{"formula": "La-Ag-Ga compound LaAgGa2", "sg": "Pnma", "xc": "DFT (r2SCAN)", "average La Bader charge [e]": 1.40, "average Ag Bader charge [e]": -0.50, "average Ga Bader charge [e]": -0.45}
{"formula": "Ca-Pt-Cu compound Ca3PtCu", "sg": "Pmmn", "xc": "DFT (r2SCAN)", "number of electrons in occupied 5d states per Pt atom": 9.5, "barycentre of the filled part of the Pt 5d band referenced to the Fermi energy [eV]": -3.23, "number of electrons in occupied 3d states per Cu atom": 9.9, "barycentre of the filled part of the Cu 3d band referenced to the Fermi energy [eV]": -2.91}
{"formula": "ZnTiO3", "sg": "R-3c", "xc": "r2SCAN shifted to the HSE06 gap", "E_onset (direct absorption, α = 1/μm) [eV]": 4.07, "calculated onset–gap separation (E_onset − E_gap) [eV]": 0.07, "E_onset (direct absorption, α = 10/μm) [eV]": 4.23, "direct optical absorption coefficient α at λ = 589 nm [per μm]": 0.00, "ideal PCE at 0.5 μm absorber thickness (direct transitions only) [%]": 0.0}
{"formula": "Ti-Nb-Mo-Al compound TiNbMoAl", "sg": "F-43m", "xc": "DFT (r2SCAN)", "number of electrons in occupied 3d states per Ti atom": 2.8, "barycentre of the filled part of the Ti 3d band referenced to the Fermi energy [eV]": -1.80, "number of electrons in occupied 4d states per Nb atom": 4.4, "barycentre of the filled part of the Nb 4d band referenced to the Fermi energy [eV]": -2.09, "number of electrons in occupied 4d states per Mo atom": 5.4, "barycentre of the filled part of the Mo 4d band referenced to the Fermi energy [eV]": -2.03}
{"formula": "Ni2ZrSi", "sg": "Cmcm", "xc": "DFT (r2SCAN)", "NN Ni–Si separation [Å]": 2.33, "NN Zr–Si separation [Å]": 2.66}
{"formula": "Ni-Cu compound NiCu", "sg": "P63/mmc", "xc": "DFT (r2SCAN)", "unscreened free-electron (Drude) plasma energy [eV]": 5.56, "lowest unscreened intraband plasma energy over electric-field directions [eV]": 4.85, "energy of the lowest plasmon mode [eV]": 8.54, "LSPR quality factor −ε′/ε″ (λ = 633 nm)": 0.52, "solar absorptivity of the opaque material [%]": 32, "visible transmittance T_vis at a film thickness of 10 nm [%]": 23}
{"formula": "V-Rh-Ir compound V3Rh2Ir", "sg": "Cmmm", "xc": "DFT (r2SCAN)", "modulus of elasticity in shear [GPa]": 110, "tensile modulus [GPa]": 286, "Poisson's ratio": 0.30, "theoretical density [g/cm³]": 11.2, "bulk modulus −V(∂P/∂V) [GPa]": 232, "universal anisotropy": 0.90}
{"formula": "KAgOsBr6 (potassium silver osmium bromide)", "sg": "P312", "xc": "r2SCAN+rVV10", "spacing between the uppermost valence band and the next one of like spin [eV]": 0.22}
{"formula": "Ba2AgAu3", "sg": "Fmmm", "xc": "DFT (r2SCAN)", "400–700 nm absorption cross section per volume of a sphere in water in the small-particle limit [μm²/μm³]": 26, "700–1350 nm absorption cross section per volume of a sphere in water in the small-particle limit [μm²/μm³]": 10}
{"formula": "Ca-La-Pd-In compound CaLaPd4In2", "sg": "P-6m2", "xc": "DFT (r2SCAN)", "V/N [Å^3/atom]": 21}
{"formula": "V-Cr-Al compound VCr4Al", "sg": "F-43m", "xc": "DFT (r2SCAN)", "Im ε_inter at ħω = 0.5 eV": 25, "Im ε_inter at ħω = 0.75 eV": 48, "Im ε_inter at ħω = 1 eV": 53, "Im ε_inter at ħω = 1.25 eV": 57, "Im ε_inter at ħω = 1.5 eV": 65, "Im ε_inter at ħω = 2 eV": 41}
{"formula": "YPtAl3", "sg": "I4mm", "xc": "DFT (r2SCAN)", "Im ε_inter at ħω = 0.5 eV": 43, "Im ε_inter at ħω = 0.75 eV": 60, "Im ε_inter at ħω = 1 eV": 32, "Im ε_inter at ħω = 1.25 eV": 21, "Im ε_inter at ħω = 1.5 eV": 20, "Im ε_inter at ħω = 2 eV": 21}
{"formula": "Na2BeSnF6 (sodium beryllium tin fluoride)", "sg": "P1", "xc": "DFT (r2SCAN)", "NN Be–F separation [Å]": 1.53, "NN Sn–F separation [Å]": 2.06, "NN Na–F separation [Å]": 2.25}
{"formula": "Ba4Cu6F19 (barium copper fluoride)", "sg": "I23", "xc": "r2SCAN+U", "magnetic moment [μB per atom]": 0.2}
{"formula": "Ho-Zn compound HoZn5", "sg": "P63/mmc", "xc": "DFT (r2SCAN)", "number of electrons in occupied 5d states per Ho atom": 3.0, "barycentre of the filled part of the Ho 5d band referenced to the Fermi energy [eV]": -2.18, "number of electrons in occupied 3d states per Zn atom": 10, "barycentre of the filled part of the Zn 3d band referenced to the Fermi energy [eV]": -7.68}
{"formula": "Mg-Zn-Ga compound Mg6ZnGa5", "sg": "Cmmm", "xc": "DFT (r2SCAN)", "wavelength of the reflectance dip [nm]": 550, "R at the reflectance dip [%]": 69}